FeB-type HfSi, J ⟂ [010] within the (001) surface plane, single crystal, Fuchs-Sondheimer-type diffuse surfaces with p = 0 / r2SCAN + a Boltzmann size-effect model (remark: not checked against measurements; its bulk resistivity comes from a calculation that missed its lab check) / square-wire resistivity at 295 K (5 nm wide): 84.3 μΩ cm / square-wire resistivity at 295 K (10 nm wide): 51.3 μΩ cm / square-wire resistivity at 295 K (20 nm wide): 34.4 μΩ cm
Ni3Sn [P63/mmc], (11-20) top surface, current in that plane and perpendicular to [0001], single crystal with fully diffuse surfaces / r2SCAN + a Boltzmann size-effect model (remark: not checked against measurements; its bulk resistivity comes from a calculation that missed its lab check) / square-wire resistivity at 295 K (5 nm wide): 66.3 μΩ cm / square-wire resistivity at 295 K (10 nm wide): 41.4 μΩ cm / square-wire resistivity at 295 K (20 nm wide): 28.8 μΩ cm
YAu₂ [I4/mmm], orientation-averaged, single crystal, diffuse surface scattering (p = 0) / RPBE + a Boltzmann size-effect model (remark: not checked against measurements; its bulk resistivity comes from a calculation that missed its lab check) / square-wire resistivity at 295 K (5 nm wide): 44.3 μΩ cm / square-wire resistivity at 295 K (10 nm wide): 28.0 μΩ cm / square-wire resistivity at 295 K (20 nm wide): 19.7 μΩ cm / square-wire resistivity at 295 K (50 nm wide): 14.8 μΩ cm
fluorite-type PtAl₂ [Fm3̄m], J ⟂ [110] within the (001) surface plane, single crystal, Fuchs-Sondheimer-type diffuse surfaces with p = 0 / r2SCAN + a Boltzmann size-effect model (remark: not checked against measurements; its bulk resistivity comes from a calculation that missed its lab check) / square-wire resistivity at 295 K (5 nm wide): 23.7 μΩ cm / square-wire resistivity at 295 K (10 nm wide): 15.0 μΩ cm / square-wire resistivity at 295 K (20 nm wide): 10.7 μΩ cm
Al6Re [Cmcm], (010) top surface, current along [100], single crystal with fully diffuse surfaces / r2SCAN + a Boltzmann size-effect model (remark: not checked against measurements; its bulk resistivity comes from a calculation that missed its lab check) / square-wire resistivity at 295 K (5 nm wide): 229 μΩ cm / square-wire resistivity at 295 K (10 nm wide): 155 μΩ cm / square-wire resistivity at 295 K (20 nm wide): 118 μΩ cm
C54 TiSi₂ [Fddd], orientation-averaged, single crystal, totally diffuse boundaries (p = 0), shortest axis a, longest c / PBEsol + a Boltzmann size-effect model (remark: not checked against measurements; its bulk resistivity comes from a calculation that missed its lab check) / square-wire resistivity at 295 K (5 nm wide): 35.4 μΩ cm / square-wire resistivity at 295 K (10 nm wide): 22.9 μΩ cm / square-wire resistivity at 295 K (20 nm wide): 16.6 μΩ cm / square-wire resistivity at 295 K (50 nm wide): 12.9 μΩ cm
Au₂ScAl [Fm3̄m], J ⟂ [110] within the (001) surface plane, single crystal, Fuchs-Sondheimer-type diffuse surfaces with p = 0 / r2SCAN + a Boltzmann size-effect model (remark: not checked against measurements; its bulk resistivity comes from a calculation that missed its lab check; the phonons aren't converged; the lattice has imaginary phonons at 295 K in one or more functionals) / square-wire resistivity at 295 K (5 nm wide): 65.1 μΩ cm / square-wire resistivity at 295 K (10 nm wide): 52.9 μΩ cm / square-wire resistivity at 295 K (20 nm wide): 47.3 μΩ cm
Li [Fm-3m], (110) top surface, current along [1-10], single crystal with fully diffuse surfaces / r2SCAN + a Boltzmann size-effect model (remark: not checked against measurements) / square-wire resistivity at 295 K (5 nm wide): 26.5 μΩ cm / square-wire resistivity at 295 K (10 nm wide): 17.8 μΩ cm / square-wire resistivity at 295 K (20 nm wide): 13.3 μΩ cm